First-principles data

1. bare W(110), WCl5 adsorbed on a full inhibitor layer of (dimethylamino)trimethylsilane (bound by SiMe3(NMe2) → SiC5H14N* + ½ H2; 2.0 per nm²), less one molecule per cell,, 1.48 nm² cell, gas at 10 Pa: transition-state theory on optB88-vdW//r²SCAN+rVV10 (remark: not checked against measurements; with estimated vibrations) log10 of the equilibrium fractional coverage of the molecular (non-dissociated) precursor state at 400 °C, ignoring its reactions 0.0
2. pristine Ru(0001), tricarbonyl(2,3-dimethylbutadiene)ruthenium adsorbed on a full inhibitor layer of (dimethylamino)trimethylsilane (bound by SiMe3(NMe2) → SiC5H14N* + ½ H2; 1.9 per nm²), less one molecule per cell,, 1.57 nm² cell, gas at 10 Pa: transition-state theory on rev-vdW-DF2//r²SCAN+rVV10 (remark: not checked against measurements; with estimated vibrations) log10 of the equilibrium fractional coverage of the molecular (non-dissociated) precursor state at 250 °C, ignoring its reactions 0.0
3. pristine Mo(110), MoCl5 adsorbed on a full inhibitor layer of diethyl sulfide (bound by Et2S → C2H5S* + C2H5*; 2.6 per nm²), 1.54 nm² cell, gas at 10 Pa: transition-state theory on r²SCAN+rVV10 (remark: not checked against measurements; the inhibitors move aside, over an unknown barrier; with estimated vibrations) log10 of the equilibrium fractional coverage of the molecular (non-dissociated) precursor state at 400 °C, ignoring its reactions 0.0
4. Cu2O(100) with 5.6 bridging OH per nm² (a model of copper's native oxide), tetrakis(dimethylamido)titanium adsorbed, 1.43 nm² cell, gas at 10 Pa: transition-state theory on optB88-vdW//r²SCAN+rVV10 (remark: not checked against measurements) log10 of the equilibrium fractional coverage of the molecular (non-dissociated) precursor state at 250 °C, ignoring its reactions -4.0
5. amorphous Al$_2$O$_3$ film surface with an areal OH density of 7.2/nm², tricarbonyl(cycloheptatriene)molybdenum adsorbed on a full inhibitor layer of butylphosphonic acid (bound by BuPO3H2 + OH* → PC4H10O3* + H2O; 5.4 per nm²), less one molecule per cell,, 1.11 nm² cell, gas at 10 Pa: transition-state theory on optB88-vdW//r²SCAN+rVV10 (remark: not checked against measurements; one patch of a glass that a learned potential made; the reference layer relaxed to a lower form; the slab has a lower form; with estimated vibrations) log10 of the equilibrium fractional coverage of the molecular (non-dissociated) precursor state at 250 °C, ignoring its reactions -5.2
6. amorphous TiO$_2$ film surface with an areal OH density of 4.1/nm², tricarbonyl(trimethylenemethane)ruthenium adsorbed on a full inhibitor layer of aniline (bound by aniline + OH* → C6H6N* + H2O; 2.7 per nm²), 1.46 nm² cell, gas at 10 Pa: transition-state theory on r²SCAN+rVV10 (remark: not checked against measurements; one patch of a glass that a learned potential made; with estimated vibrations) log10 of the equilibrium fractional coverage of the molecular (non-dissociated) precursor state at 250 °C, ignoring its reactions -5.6
7. amorphous SiO$_2$ film surface with an areal OH density of 4.1/nm², bis(ethylcyclopentadienyl)ruthenium adsorbed on a full inhibitor layer of butyltrihydroxysilane (bound by Si(nBu)(OH)3 + H* → SiC4H11O2* + H2O; 2.8 per nm²), 1.45 nm² cell, gas at 10 Pa: transition-state theory on r²SCAN+rVV10 (remark: not checked against measurements; one patch of a glass that a learned potential made; the slab has a lower form; with estimated vibrations) log10 of the equilibrium fractional coverage of the molecular (non-dissociated) precursor state at 250 °C, ignoring its reactions -6.7
8. β-Si$_3$N$_4$(0001) surface with OH and NH densities of 6.0 and 6.0 nm⁻², respectively, tetrakis(tert-butoxo)hafnium adsorbed, 1.50 nm² cell, gas at 10 Pa: transition-state theory on optB88-vdW//r²SCAN+rVV10 (remark: not checked against measurements; the slab has a lower form) log10 of the equilibrium fractional coverage of the molecular (non-dissociated) precursor state at 250 °C, ignoring its reactions -5.2
9. bare (100) face of TiN, MoCl5 adsorbed on a full inhibitor layer of thiophene (bound by thiophene → C4H3S* + ½ H2; 3.9 per nm²), 1.78 nm² cell, gas at 10 Pa: transition-state theory on optB88-vdW//r²SCAN+rVV10 (remark: not checked against measurements; with estimated vibrations) log10 of the equilibrium fractional coverage of the molecular (non-dissociated) precursor state at 400 °C, ignoring its reactions 0.0
10. m-ZrO$_2$($\bar{1}$11) hydroxylated with 4.5 bridging OH nm⁻², HfCl4 adsorbed, 1.33 nm² cell, gas at 10 Pa: transition-state theory on optB88-vdW//r²SCAN+rVV10 (remark: not checked against measurements; includes a rearrangement of the surface) log10 of the equilibrium fractional coverage of the molecular (non-dissociated) precursor state at 250 °C, ignoring its reactions 0.0
11. amorphous HfO$_2$ film surface with an areal OH density of 6.7/nm², tetrakis(ethylmethylamido)hafnium adsorbed on a full inhibitor layer of butylphosphonic acid (bound by BuPO3H2 + OH* → PC4H10O3* + H2O; 3.3 per nm²), less one molecule per cell,, 1.19 nm² cell, gas at 10 Pa: transition-state theory on ωB97M-V//r²SCAN+rVV10 (remark: not checked against measurements; one patch of a glass that a learned potential made; with estimated vibrations) log10 of the equilibrium fractional coverage of the molecular (non-dissociated) precursor state at 250 °C, ignoring its reactions -2.7
12. pristine Cu(111), SiH2I2 adsorbed on a full inhibitor layer of butanethiol (bound by BuSH → C4H9S* + ½ H2; 6.1 per nm²), 1.48 nm² cell, gas at 10 Pa: transition-state theory on r²SCAN+rVV10 (remark: not checked against measurements; with estimated vibrations) log10 of the equilibrium fractional coverage of the molecular (non-dissociated) precursor state at 400 °C, ignoring its reactions -11.7
13. pristine Pt(111), MoCl5 adsorbed on a full inhibitor layer of (dimethylamino)trimethylsilane (bound by SiMe3(NMe2) → SiC5H14N* + ½ H2; 1.8 per nm²), less one molecule per cell,, 1.67 nm² cell, gas at 10 Pa: transition-state theory on optB88-vdW//r²SCAN+rVV10 (remark: not checked against measurements; its electronic state is in doubt; with estimated vibrations) log10 of the equilibrium fractional coverage of the molecular (non-dissociated) precursor state at 400 °C, ignoring its reactions 0.0